DFT results

Crystal	Space group	Case	Theory	Result	experiment
(0001)-oriented alpha-quartz SiO2 surface	-	18.4 Å film	HSE06@PBE	electron affinity 4.26 eV	SiO2 (amorphous): electron affinity 0.9 eV (300 K, approximate)
Pd2Ni5IrSi8	Cm	-	DFT-r2SCAN	formation energy -0.51 eV/atom	-